Calculated properties

With LAK on r2SCAN geometries, we obtain for a Zn atom (bonded to 5 O; to 4 O without the defect; 2.16 Å from the defect) at interstitial H (charge -1; as a hydroxyl; nearest metals Zn at 2.2 Å, Ga at 2.4 Å, Ga at 2.6 Å, In at 2.7 Å and Ga at 3.1 Å) in amorphous-phase InGaZnO₄ (remark: such values missed their lab check; a learned potential made the glass; the structure isn't a minimum in HSE06; metals trap two of the electrons, and in HSE06 such forms are almost never as stable as charge +1; includes a lasting rearrangement of the glass) a quadrupole coupling C_Q of ⁶⁷Zn of 22.2 MHz.